Relaxed structures from a DFT study of Si on C's site at the C core of the basal 90° Shockley partial in SiC (P63mc)

They can include metastable forms and reference structures, such as a clean host or a free molecule. Learned potentials proposed many of the starting structures, and made any amorphous part.

The defect in the dipole's cell (C447Si449, charge -1, net moment 1 μB), relaxed in r2SCAN:
896
Lattice="19.5304 -20.1947 -1.4829 17.7455 20.1947 1.5496 0 0 12.3107" pbc="T T T"
C 19.089 -17.971 -0.015
Si 20.886 -17.345 -0.007
C 15.685 -15.427 -0.006
C 20.974 -15.45 0.009
Si 17.458 -14.803 0.003
Si 22.767 -14.821 0.019
C 17.498 -12.91 0.02
C 22.81 -12.915 0.035
Si 15.735 -12.278 0.017
Si 21.038 -12.284 0.03
C 10.431 -10.415 0.023
C 15.739 -10.401 0.03
C 21.052 -10.39 0.042
Si 13.966 -9.781 0.029
Si 19.273 -9.761 0.04
C 8.653 -7.948 0.013
C 13.95 -7.907 0.042
Si 10.429 -7.353 0.039
Si 15.706 -7.266 0.048
C 31.812 -5.32 0.032
Si 6.937 -4.851 0.009
Si 28.182 -4.576 0.037
C 6.998 -2.984 -0.001
C 33.73 -2.815 0.005
C 28.172 -2.603 0.002
Si 10.391 -2.4 0.041
Si 5.319 -2.246 -0.048
Si 31.964 -2.152 -0.015
Si 26.383 -12.308 0.052
C 26.398 -10.391 0.055
Si 24.619 -9.744 0.052
C 19.256 -7.866 0.052
C 24.618 -7.828 0.063
C 29.973 -7.827 0.052
Si 21.027 -7.231 0.06
Si 26.402 -7.177 0.066
C 10.428 -5.509 0.057
C 15.665 -5.39 0.063
C 20.979 -5.341 0.077
C 26.388 -5.256 0.078
Si 12.166 -4.826 0.054
Si 17.409 -4.734 0.072
Si 22.746 -4.693 0.088
C 12.139 -2.964 0.068
C 17.313 -2.846 0.089
C 22.635 -2.8 0.115
Si 15.519 -2.23 0.095
Si 20.809 -2.189 0.104
Si 26.231 -2.075 0.128
C 15.342 -0.347 0.101
C 20.596 -0.305 0.122
Si 18.789 0.317 0.105
Si 13.507 0.232 0.157
Si 24.054 0.37 0.186
C 25.848 -0.22 0.295
C 29.618 -0.196 1.306
Si 31.406 0.384 1.432
Si 18.234 -17.334 1.526
C 18.321 -15.442 1.541
Si 14.83 -14.778 1.535
Si 20.103 -14.811 1.55
Si 7.778 -7.337 1.549
C 7.794 -5.48 1.543
C 4.415 -2.871 1.493
C 30.997 -2.761 1.536
Si 7.868 -2.293 1.51
Si 2.69 -2.213 1.488
Si 34.662 -2.188 1.539
Si 29.209 -2.052 1.503
C 7.987 -0.398 1.471
C 2.857 -0.316 1.465
C 34.866 -0.294 1.503
Si 4.653 0.304 1.461
Si 36.665 0.331 1.523
C 4.891 2.198 1.485
C 31.581 2.273 1.505
Si 6.724 2.825 1.513
Si 33.354 2.88 1.522
Si 28.165 3.022 1.526
C 6.791 4.718 1.528
C 28.178 4.869 1.542
Si 29.947 5.451 1.542
C 12.204 9.771 1.548
Si 10.429 10.435 1.543
C 15.799 12.305 1.534
C 21.101 12.284 1.545
Si 17.584 12.928 1.535
Si 22.874 12.891 1.548
Si 12.242 12.97 1.53
C 17.641 14.822 1.519
C 22.908 14.766 1.534
Si 14.097 15.481 1.511
Si 19.432 15.452 1.519
C 19.544 17.35 1.497
Si 17.801 17.994 1.49
C 23.639 -15.458 1.561
C 14.856 -12.896 1.552
C 20.148 -12.912 1.565
C 25.479 -12.925 1.59
Si 13.091 -12.272 1.551
Si 18.381 -12.284 1.562
Si 23.705 -12.285 1.579
C 13.09 -10.408 1.564
C 18.39 -10.397 1.575
C 23.723 -10.382 1.588
Si 11.316 -9.804 1.564
Si 16.616 -9.768 1.573
Si 21.941 -9.751 1.585
Si 27.292 -9.745 1.596
C 11.309 -7.946 1.574
C 16.596 -7.882 1.586
C 21.932 -7.849 1.597
C 27.298 -7.817 1.601
Si 13.062 -7.297 1.583
Si 18.358 -7.245 1.593
Si 23.71 -7.208 1.604
Si 29.081 -7.172 1.59
C 13.035 -5.431 1.6
C 18.309 -5.361 1.61
C 23.673 -5.31 1.621
C 29.094 -5.237 1.578
Si 9.55 -4.859 1.576
Si 14.772 -4.761 1.605
Si 20.065 -4.715 1.619
Si 30.924 -4.662 1.567
Si 25.451 -4.645 1.627
C 9.565 -2.993 1.596
C 14.688 -2.89 1.623
C 19.955 -2.824 1.64
Si 12.9 -2.253 1.62
Si 18.146 -2.206 1.633
C 12.686 -0.448 1.638
C 17.953 -0.322 1.647
Si 9.848 0.148 1.641
Si 16.132 0.292 1.649
C 10.336 2.038 1.595
C 15.941 2.19 1.619
C 21.255 2.229 1.631
C 26.43 2.391 1.635
Si 12.228 2.656 1.602
Si 17.699 2.828 1.618
Si 22.99 2.878 1.637
C 12.197 4.613 1.58
C 17.614 4.72 1.597
C 22.923 4.762 1.605
Si 8.612 5.292 1.555
Si 13.994 5.292 1.585
Si 19.377 5.361 1.598
Si 24.664 5.434 1.594
C 8.629 7.224 1.55
C 13.979 7.216 1.569
C 19.339 7.255 1.58
C 24.644 7.303 1.578
C 29.954 7.319 1.56
Si 12.197 7.852 1.561
Si 17.555 7.872 1.574
Si 22.87 7.897 1.579
Si 28.18 7.924 1.562
C 17.55 9.766 1.557
C 22.858 9.769 1.567
Si 15.775 10.4 1.551
Si 21.09 10.398 1.56
Si 26.4 10.385 1.569
C 25.36 -2.746 1.663
Si 23.498 -2.157 1.659
C 23.232 -0.279 1.71
Si 21.432 0.338 1.666
Si 26.627 0.546 1.876
Si 28.831 0.549 2.808
C 6.993 -2.965 3.033
Si 5.299 -2.252 3.035
C 5.443 -0.349 3.009
C 32.23 -0.265 2.985
Si 7.228 0.25 2.965
Si 2.025 0.323 3.012
Si 34.026 0.347 3.036
C 2.212 2.216 3.02
C 29.006 2.395 3.044
Si 4.022 2.839 3.029
C 16.887 17.36 3.034
C 19.086 -17.971 3.067
Si 20.881 -17.342 3.077
C 15.684 -15.426 3.071
C 20.971 -15.448 3.09
Si 17.457 -14.802 3.081
Si 22.763 -14.818 3.1
C 17.497 -12.91 3.097
C 22.808 -12.913 3.114
Si 15.735 -12.277 3.094
Si 21.037 -12.283 3.108
Si 26.383 -12.303 3.132
C 10.43 -10.415 3.099
C 15.738 -10.4 3.108
C 21.052 -10.389 3.12
C 26.398 -10.388 3.133
Si 13.965 -9.779 3.106
Si 19.273 -9.76 3.117
Si 24.619 -9.743 3.13
C 8.653 -7.946 3.09
C 13.949 -7.905 3.118
C 19.257 -7.866 3.13
C 24.619 -7.827 3.141
C 29.973 -7.826 3.129
Si 10.423 -7.336 3.103
Si 15.705 -7.263 3.127
Si 21.027 -7.23 3.138
Si 26.402 -7.176 3.143
C 10.412 -5.482 3.115
C 15.66 -5.386 3.144
C 31.812 -5.32 3.109
Si 6.935 -4.834 3.063
Si 12.145 -4.802 3.134
Si 17.404 -4.731 3.15
Si 28.182 -4.576 3.114
C 33.731 -2.815 3.083
C 28.173 -2.603 3.08
Si 31.964 -2.152 3.063
C 7.586 2.14 3.053
C 13.216 2.137 3.147
C 34.196 2.237 3.061
Si 9.474 2.688 3.131
Si 14.997 2.791 3.143
Si 30.764 2.943 3.05
C 9.498 4.626 3.112
C 14.924 4.691 3.127
C 20.278 4.737 3.141
C 25.546 4.834 3.134
C 30.81 4.815 3.076
Si 11.303 5.271 3.112
Si 16.699 5.34 3.128
Si 5.911 5.359 3.064
Si 22.031 5.383 3.14
Si 27.3 5.468 3.091
C 11.303 7.207 3.1
C 16.666 7.243 3.113
C 21.997 7.269 3.121
C 27.295 7.328 3.099
Si 9.527 7.862 3.091
Si 14.877 7.857 3.104
Si 20.219 7.882 3.116
Si 25.521 7.917 3.113
C 9.536 9.788 3.082
C 14.879 9.762 3.089
C 20.208 9.767 3.101
C 25.513 9.777 3.108
Si 13.103 10.409 3.084
Si 18.437 10.4 3.093
Si 23.742 10.393 3.103
C 13.126 12.324 3.071
C 18.457 12.297 3.077
C 23.746 12.268 3.09
Si 14.919 12.939 3.07
Si 20.234 12.919 3.079
C 14.973 14.837 3.054
C 20.284 14.808 3.064
Si 22.065 15.426 3.066
Si 16.775 15.462 3.054
C 20.979 -5.34 3.155
C 26.388 -5.256 3.156
Si 22.746 -4.693 3.165
C 12.085 -2.924 3.161
C 17.298 -2.841 3.168
C 22.636 -2.8 3.193
Si 10.319 -2.361 3.191
Si 15.495 -2.223 3.16
Si 20.809 -2.188 3.181
Si 26.232 -2.075 3.205
C 15.276 -0.342 3.189
C 20.598 -0.305 3.199
Si 13.388 0.233 3.158
Si 18.791 0.319 3.181
C 18.613 2.212 3.159
C 23.871 2.261 3.182
Si 20.36 2.85 3.164
Si 25.571 2.972 3.171
Si 24.056 0.37 3.263
C 25.849 -0.22 3.372
C 9.76 -0.556 3.497
C 8.224 -0.552 4.268
C 29.618 -0.196 4.383
Si 4.663 0.304 4.549
Si 31.405 0.384 4.51
Si 18.232 -17.332 4.605
C 23.64 -15.457 4.639
C 18.32 -15.441 4.619
Si 14.829 -14.777 4.612
Si 20.101 -14.809 4.629
C 14.855 -12.896 4.63
C 20.147 -12.911 4.644
Si 13.09 -12.271 4.628
Si 18.38 -12.283 4.64
C 13.088 -10.407 4.64
Si 11.314 -9.8 4.637
Si 16.616 -9.767 4.65
C 11.305 -7.938 4.642
Si 7.772 -7.34 4.622
C 7.783 -5.484 4.611
Si 30.925 -4.662 4.645
C 4.416 -2.879 4.577
C 30.997 -2.761 4.614
Si 7.873 -2.383 4.559
Si 2.692 -2.214 4.572
Si 34.661 -2.188 4.619
Si 29.209 -2.052 4.58
C 2.862 -0.316 4.557
C 34.862 -0.294 4.584
Si 36.661 0.332 4.608
C 4.89 2.199 4.569
C 31.581 2.273 4.582
Si 6.73 2.803 4.582
Si 33.353 2.88 4.6
Si 28.165 3.022 4.604
C 6.794 4.705 4.604
C 28.178 4.869 4.619
Si 8.612 5.293 4.64
Si 29.947 5.451 4.619
C 8.628 7.226 4.631
C 13.988 7.23 4.647
C 29.953 7.319 4.637
Si 12.2 7.854 4.636
Si 17.556 7.873 4.649
Si 28.18 7.924 4.64
C 12.205 9.772 4.624
C 17.549 9.767 4.634
C 22.858 9.77 4.643
Si 10.429 10.436 4.62
Si 15.774 10.4 4.626
Si 21.09 10.399 4.637
Si 26.401 10.387 4.645
C 15.798 12.304 4.611
C 21.101 12.285 4.621
Si 17.583 12.928 4.613
Si 22.875 12.894 4.625
Si 12.242 12.971 4.607
C 17.639 14.821 4.598
C 22.907 14.769 4.61
Si 14.097 15.481 4.589
Si 19.43 15.45 4.6
C 19.538 17.348 4.582
Si 17.796 17.993 4.574
C 17.971 19.89 4.553
C 25.479 -12.927 4.665
Si 23.706 -12.285 4.657
C 18.39 -10.396 4.652
C 23.723 -10.382 4.666
Si 21.942 -9.751 4.663
Si 27.292 -9.743 4.674
C 16.597 -7.881 4.663
C 21.932 -7.849 4.675
C 27.298 -7.816 4.679
Si 13.06 -7.294 4.654
Si 18.359 -7.245 4.67
Si 23.71 -7.208 4.682
Si 29.081 -7.171 4.667
C 13.027 -5.424 4.67
C 18.309 -5.36 4.685
C 23.673 -5.31 4.699
C 29.095 -5.236 4.655
Si 9.549 -4.899 4.664
Si 14.762 -4.753 4.679
Si 20.065 -4.715 4.695
Si 25.452 -4.645 4.705
C 9.557 -3.07 4.712
C 14.664 -2.864 4.7
C 19.954 -2.823 4.715
C 25.361 -2.746 4.741
Si 12.871 -2.262 4.705
Si 18.144 -2.203 4.704
Si 23.499 -2.156 4.736
C 17.949 -0.318 4.715
Si 16.127 0.3 4.704
Si 21.435 0.338 4.741
C 10.488 2.095 4.689
C 15.94 2.195 4.686
C 21.256 2.23 4.708
C 26.43 2.391 4.712
Si 12.294 2.752 4.677
Si 17.7 2.831 4.689
Si 22.99 2.878 4.714
C 12.229 4.662 4.658
C 17.614 4.722 4.672
C 22.923 4.763 4.682
Si 14.013 5.318 4.66
Si 19.378 5.362 4.674
Si 24.664 5.434 4.671
C 19.339 7.256 4.657
C 24.644 7.304 4.654
Si 22.87 7.898 4.656
C 12.564 -0.385 4.762
C 23.234 -0.278 4.787
Si 10.681 0.194 4.876
Si 26.627 0.546 4.954
Si 7.476 0.217 5.882
Si 28.83 0.549 5.886
C 5.593 -0.352 6.024
C 19.085 -17.969 6.144
C 15.683 -15.426 6.149
Si 6.94 -4.846 6.142
C 7.01 -2.975 6.115
Si 5.329 -2.25 6.1
Si 31.963 -2.152 6.141
C 32.227 -0.265 6.064
Si 2.035 0.325 6.094
Si 34.022 0.347 6.116
C 7.665 2.121 6.085
C 2.214 2.218 6.1
C 34.194 2.238 6.139
C 29.006 2.395 6.122
Si 4.027 2.84 6.105
Si 30.763 2.943 6.128
Si 5.914 5.356 6.136
C 13.126 12.325 6.149
Si 14.919 12.94 6.147
C 14.973 14.837 6.132
C 20.285 14.806 6.143
Si 22.066 15.423 6.146
Si 16.774 15.462 6.134
C 16.885 17.36 6.116
Si 20.881 -17.34 6.153
C 20.971 -15.446 6.167
Si 17.456 -14.801 6.159
Si 22.763 -14.817 6.176
C 17.497 -12.909 6.175
C 22.808 -12.913 6.191
Si 15.735 -12.277 6.172
Si 21.037 -12.283 6.186
Si 26.385 -12.305 6.207
C 10.43 -10.415 6.174
C 15.738 -10.4 6.185
C 21.052 -10.389 6.198
C 26.399 -10.389 6.21
Si 13.965 -9.78 6.181
Si 19.273 -9.76 6.195
Si 24.619 -9.743 6.208
C 8.653 -7.949 6.164
C 13.949 -7.905 6.19
C 19.257 -7.866 6.207
C 24.619 -7.827 6.219
C 29.973 -7.825 6.207
Si 10.427 -7.352 6.183
Si 15.704 -7.262 6.2
Si 21.027 -7.23 6.215
Si 26.402 -7.176 6.221
C 10.421 -5.505 6.198
C 15.66 -5.381 6.214
C 20.98 -5.34 6.231
C 26.388 -5.255 6.234
C 31.812 -5.32 6.187
Si 12.151 -4.818 6.214
Si 17.406 -4.73 6.224
Si 22.747 -4.693 6.242
Si 28.182 -4.576 6.192
C 12.099 -2.938 6.246
C 17.301 -2.84 6.239
C 33.729 -2.815 6.162
C 28.173 -2.603 6.157
Si 15.504 -2.223 6.233
C 15.292 -0.338 6.245
Si 18.796 0.321 6.249
C 13.253 2.167 6.223
C 18.614 2.214 6.233
Si 9.544 2.693 6.201
Si 15.025 2.811 6.221
Si 20.361 2.851 6.24
Si 25.57 2.973 6.249
C 9.52 4.631 6.188
C 14.937 4.706 6.205
C 20.278 4.738 6.218
C 25.546 4.834 6.211
C 30.809 4.815 6.154
Si 11.318 5.291 6.191
Si 16.709 5.348 6.206
Si 22.032 5.383 6.217
Si 27.3 5.468 6.168
C 11.307 7.218 6.179
C 16.671 7.249 6.191
C 21.997 7.27 6.197
C 27.295 7.327 6.176
Si 9.528 7.867 6.168
Si 14.883 7.866 6.182
Si 20.22 7.883 6.193
Si 25.52 7.916 6.189
C 9.537 9.791 6.16
C 14.881 9.768 6.168
C 20.208 9.768 6.178
C 25.513 9.776 6.184
Si 13.104 10.411 6.161
Si 18.437 10.401 6.17
Si 23.74 10.391 6.18
C 18.456 12.297 6.155
C 23.743 12.264 6.167
Si 20.234 12.918 6.157
C 22.636 -2.799 6.269
Si 10.333 -2.399 6.275
Si 20.81 -2.187 6.256
Si 26.232 -2.075 6.283
C 20.6 -0.304 6.272
Si 13.463 0.27 6.255
Si 24.056 0.37 6.341
C 23.87 2.261 6.26
C 25.849 -0.22 6.45
C 9.919 -0.563 6.557
C 8.336 -0.545 7.287
C 29.616 -0.196 7.461
C 4.435 -2.87 7.649
Si 7.914 -2.377 7.631
Si 2.709 -2.212 7.643
C 2.92 -0.315 7.615
Si 4.758 0.3 7.587
Si 31.404 0.385 7.588
C 4.925 2.195 7.63
Si 6.768 2.794 7.624
C 17.977 19.891 7.635
Si 18.232 -17.332 7.681
C 23.645 -15.462 7.709
C 18.32 -15.441 7.697
Si 14.829 -14.778 7.69
Si 20.101 -14.809 7.706
C 14.856 -12.897 7.708
C 20.147 -12.911 7.721
C 25.481 -12.932 7.739
Si 13.092 -12.273 7.706
Si 18.38 -12.283 7.717
Si 23.707 -12.288 7.733
C 13.091 -10.41 7.717
C 18.389 -10.396 7.73
C 23.724 -10.383 7.743
Si 11.317 -9.809 7.714
Si 16.615 -9.767 7.726
Si 21.942 -9.752 7.74
C 11.311 -7.953 7.718
C 16.596 -7.881 7.738
Si 7.774 -7.349 7.7
Si 13.064 -7.304 7.73
Si 18.359 -7.245 7.746
Si 29.081 -7.171 7.745
C 7.79 -5.497 7.687
C 13.039 -5.437 7.744
C 29.094 -5.236 7.733
Si 9.558 -4.917 7.743
Si 30.924 -4.662 7.723
C 30.996 -2.761 7.692
Si 34.661 -2.188 7.696
Si 29.208 -2.052 7.658
C 34.862 -0.294 7.662
Si 36.661 0.333 7.684
C 31.58 2.273 7.66
Si 33.352 2.881 7.678
Si 28.165 3.021 7.682
C 6.808 4.7 7.663
C 12.243 4.675 7.736
C 28.178 4.869 7.697
Si 8.623 5.294 7.711
Si 14.025 5.329 7.739
Si 24.664 5.434 7.749
Si 29.947 5.451 7.697
C 8.632 7.227 7.707
C 13.993 7.238 7.725
C 19.341 7.258 7.735
C 24.644 7.303 7.732
C 29.954 7.319 7.714
Si 12.204 7.861 7.715
Si 17.559 7.877 7.728
Si 22.87 7.897 7.734
Si 28.18 7.923 7.716
C 12.206 9.777 7.702
C 17.55 9.769 7.712
C 22.858 9.769 7.721
Si 10.43 10.438 7.698
Si 15.775 10.403 7.705
Si 21.09 10.398 7.715
Si 26.4 10.384 7.721
C 15.799 12.306 7.689
C 21.101 12.284 7.699
Si 17.583 12.928 7.691
Si 22.875 12.891 7.703
Si 12.242 12.971 7.685
C 17.641 14.821 7.676
C 22.91 14.766 7.689
Si 14.097 15.481 7.668
Si 19.431 15.45 7.678
C 19.541 17.347 7.663
Si 17.798 17.994 7.654
Si 27.292 -9.743 7.752
C 21.933 -7.85 7.752
C 27.298 -7.816 7.757
Si 23.71 -7.208 7.76
C 18.31 -5.36 7.76
C 23.673 -5.31 7.776
Si 14.772 -4.759 7.756
Si 20.066 -4.715 7.771
Si 25.451 -4.645 7.783
C 9.581 -3.087 7.792
C 14.69 -2.87 7.773
C 19.957 -2.824 7.79
C 25.361 -2.746 7.818
Si 12.91 -2.269 7.781
Si 18.151 -2.205 7.779
Si 23.498 -2.156 7.814
C 12.677 -0.379 7.817
C 17.962 -0.32 7.783
Si 16.155 0.304 7.772
Si 21.433 0.338 7.818
C 10.533 2.089 7.764
C 15.953 2.199 7.764
C 21.254 2.23 7.786
C 26.43 2.391 7.79
Si 12.324 2.77 7.759
Si 17.71 2.835 7.768
Si 22.989 2.878 7.791
C 17.62 4.726 7.751
C 22.923 4.763 7.76
Si 19.381 5.364 7.752
C 23.233 -0.278 7.864
Si 10.832 0.185 7.938
Si 26.626 0.546 8.033
Si 7.523 0.275 8.924
Si 28.829 0.549 8.965
C 5.639 -0.351 9.107
C 32.227 -0.265 9.141
C 7.686 2.163 9.149
C 19.089 -17.97 9.218
Si 20.887 -17.343 9.224
C 15.684 -15.426 9.227
C 20.974 -15.448 9.242
Si 17.457 -14.802 9.237
Si 15.735 -12.278 9.25
C 8.653 -7.951 9.245
Si 6.944 -4.858 9.212
C 7.022 -2.985 9.176
C 33.729 -2.815 9.239
C 28.172 -2.603 9.235
Si 5.349 -2.248 9.175
Si 31.963 -2.152 9.219
Si 2.055 0.324 9.151
Si 34.022 0.348 9.192
C 2.224 2.217 9.167
C 34.194 2.238 9.217
C 29.005 2.395 9.2
Si 4.039 2.834 9.168
Si 30.763 2.943 9.206
C 30.809 4.815 9.232
Si 5.92 5.348 9.204
Si 27.3 5.468 9.246
Si 9.53 7.869 9.245
C 9.537 9.792 9.237
C 14.882 9.77 9.247
Si 13.104 10.412 9.241
Si 18.438 10.401 9.249
C 13.126 12.325 9.227
C 18.458 12.298 9.233
C 23.743 12.261 9.245
Si 14.919 12.94 9.226
Si 20.236 12.919 9.235
C 14.973 14.837 9.21
C 20.289 14.808 9.22
Si 22.073 15.426 9.221
Si 16.775 15.462 9.211
C 16.885 17.36 9.193
Si 22.767 -14.821 9.25
C 17.497 -12.91 9.253
C 22.81 -12.916 9.267
Si 21.038 -12.284 9.263
Si 26.385 -12.307 9.282
C 10.431 -10.416 9.254
C 15.739 -10.401 9.262
C 21.052 -10.39 9.275
C 26.398 -10.39 9.287
Si 13.966 -9.783 9.26
Si 19.273 -9.761 9.272
Si 24.619 -9.744 9.285
C 13.95 -7.909 9.27
C 19.257 -7.866 9.284
C 24.618 -7.828 9.296
C 29.973 -7.826 9.285
Si 10.433 -7.368 9.258
Si 15.706 -7.265 9.278
Si 21.027 -7.231 9.293
Si 26.402 -7.176 9.299
C 10.437 -5.531 9.266
C 15.665 -5.386 9.292
C 20.979 -5.341 9.309
C 26.388 -5.256 9.311
C 31.812 -5.32 9.265
Si 12.169 -4.836 9.289
Si 17.411 -4.734 9.302
Si 22.746 -4.693 9.32
Si 28.182 -4.576 9.27
C 12.145 -2.966 9.312
C 17.315 -2.844 9.316
C 22.636 -2.8 9.347
Si 10.392 -2.421 9.336
Si 15.526 -2.228 9.312
Si 20.81 -2.188 9.334
C 15.35 -0.342 9.313
Si 13.554 0.273 9.323
Si 18.794 0.319 9.33
C 13.272 2.17 9.303
C 18.613 2.213 9.314
C 23.869 2.261 9.338
Si 9.577 2.701 9.268
Si 15.038 2.816 9.303
Si 20.361 2.85 9.32
Si 25.57 2.972 9.326
C 9.531 4.638 9.259
C 14.944 4.711 9.283
C 20.278 4.738 9.297
C 25.546 4.834 9.289
Si 11.325 5.299 9.269
Si 16.714 5.351 9.286
Si 22.031 5.383 9.295
C 11.31 7.223 9.255
C 16.674 7.251 9.269
C 21.997 7.269 9.276
C 27.296 7.328 9.254
Si 14.886 7.869 9.262
Si 20.22 7.883 9.272
Si 25.521 7.915 9.267
C 20.208 9.767 9.256
C 25.513 9.775 9.262
Si 23.74 10.389 9.258
Si 26.231 -2.075 9.361
C 20.599 -0.305 9.35
Si 24.054 0.37 9.419
C 10.226 -0.566 9.505
C 25.848 -0.22 9.528
C 29.617 -0.196 10.539
C 4.438 -2.868 10.72
Si 2.709 -2.212 10.714
Si 29.208 -2.052 10.736
Si 8.712 -0.466 10.744
C 2.909 -0.315 10.679
C 34.866 -0.293 10.735
Si 4.737 0.302 10.657
Si 31.404 0.385 10.665
C 4.918 2.194 10.7
C 31.58 2.273 10.738
Si 6.754 2.793 10.706
C 6.806 4.699 10.738
Si 14.097 15.481 10.745
C 19.547 17.349 10.733
Si 17.803 17.994 10.726
C 17.989 19.891 10.701
Si 18.235 -17.333 10.757
C 23.645 -15.463 10.787
C 18.322 -15.442 10.774
Si 14.83 -14.778 10.768
Si 20.104 -14.811 10.783
C 14.856 -12.897 10.786
C 20.148 -12.912 10.798
C 25.482 -12.933 10.816
Si 13.091 -12.272 10.784
Si 18.381 -12.284 10.795
Si 23.708 -12.288 10.81
C 13.091 -10.409 10.797
C 18.39 -10.397 10.808
C 23.724 -10.384 10.82
Si 11.316 -9.806 10.797
Si 16.616 -9.768 10.805
Si 21.942 -9.752 10.818
Si 27.292 -9.745 10.829
C 11.309 -7.947 10.806
C 16.596 -7.883 10.817
C 21.932 -7.85 10.83
C 27.298 -7.817 10.834
Si 7.771 -7.346 10.781
Si 13.066 -7.306 10.813
Si 18.359 -7.246 10.825
Si 23.71 -7.208 10.837
Si 29.081 -7.172 10.823
C 7.786 -5.49 10.774
C 13.044 -5.443 10.826
C 18.311 -5.361 10.84
C 29.094 -5.237 10.811
Si 9.576 -4.954 10.81
Si 14.779 -4.765 10.836
Si 30.924 -4.662 10.801
C 9.614 -3.152 10.833
C 30.996 -2.761 10.769
Si 7.893 -2.529 10.756
Si 34.662 -2.188 10.772
Si 36.667 0.333 10.754
C 10.549 2.1 10.834
Si 12.332 2.783 10.841
Si 33.352 2.881 10.756
Si 28.164 3.022 10.759
C 12.247 4.682 10.814
C 17.617 4.723 10.831
C 22.923 4.762 10.839
C 28.178 4.869 10.775
Si 8.619 5.297 10.78
Si 14.026 5.329 10.819
Si 19.379 5.363 10.832
Si 24.664 5.433 10.827
Si 29.947 5.451 10.775
C 8.631 7.228 10.78
C 13.994 7.238 10.802
C 19.34 7.257 10.813
C 24.644 7.303 10.81
C 29.954 7.319 10.792
Si 12.203 7.858 10.796
Si 17.557 7.875 10.808
Si 22.87 7.896 10.812
Si 28.181 7.923 10.795
C 12.206 9.775 10.782
C 17.55 9.768 10.791
C 22.858 9.768 10.799
Si 10.43 10.437 10.776
Si 15.775 10.401 10.785
Si 21.09 10.397 10.793
Si 26.4 10.382 10.801
C 15.799 12.305 10.768
C 21.101 12.284 10.777
Si 17.584 12.929 10.769
Si 22.875 12.889 10.78
Si 12.242 12.971 10.764
C 17.643 14.822 10.753
C 22.912 14.765 10.765
Si 19.434 15.452 10.754
C 23.673 -5.31 10.854
Si 20.066 -4.716 10.851
Si 25.451 -4.645 10.86
C 14.713 -2.881 10.851
C 19.958 -2.825 10.87
C 25.36 -2.746 10.896
Si 12.943 -2.284 10.855
Si 18.152 -2.207 10.863
Si 23.497 -2.157 10.892
C 12.824 -0.393 10.872
C 17.964 -0.322 10.868
C 23.23 -0.279 10.943
Si 11.074 0.209 10.926
Si 16.155 0.298 10.87
Si 21.43 0.337 10.898
C 15.947 2.194 10.851
C 21.254 2.229 10.865
C 26.43 2.391 10.868
Si 17.705 2.832 10.852
Si 22.989 2.877 10.87
Si 26.626 0.546 11.11
Si 28.83 0.549 12.042
C 10.142 -0.575 12.249
C 5.494 -0.341 12.219
C 32.23 -0.265 12.218
Si 2.044 0.322 12.225
C 2.221 2.215 12.244
Si 4.035 2.833 12.247
Si 7.265 0.345 12.306
Si 34.026 0.347 12.268
C 7.602 2.205 12.282
C 34.196 2.237 12.293
C 29.006 2.395 12.277
Si 9.505 2.703 12.334
Si 30.763 2.943 12.283
C 9.508 4.637 12.325
C 30.809 4.815 12.31
Si 5.919 5.348 12.284
Si 11.31 5.281 12.348
Si 27.3 5.468 12.324
C 11.306 7.213 12.334
C 16.669 7.245 12.348
C 27.296 7.328 12.333
Si 9.528 7.864 12.322
Si 14.88 7.86 12.343
Si 25.521 7.916 12.346
C 9.536 9.789 12.315
C 14.88 9.764 12.327
C 20.208 9.767 12.334
C 25.513 9.775 12.341
Si 13.104 10.41 12.319
Si 18.438 10.401 12.328
Si 23.74 10.389 12.336
C 13.126 12.324 12.305
C 18.458 12.298 12.311
C 23.742 12.261 12.323
Si 14.919 12.94 12.304
Si 20.236 12.919 12.313
C 14.973 14.837 12.287
C 20.291 14.809 12.296
Si 22.075 15.427 12.298
Si 16.775 15.462 12.287
C 16.887 17.36 12.267
C 13.24 2.14 12.391
C 18.612 2.211 12.395
C 23.87 2.261 12.415
Si 15.011 2.797 12.39
Si 20.359 2.849 12.398
Si 25.57 2.972 12.404
C 14.931 4.696 12.363
C 20.278 4.737 12.375
C 25.546 4.834 12.367
Si 16.704 5.343 12.366
Si 22.031 5.382 12.374
C 21.997 7.269 12.354
Si 20.219 7.882 12.35
C 17.983 19.89 13.775
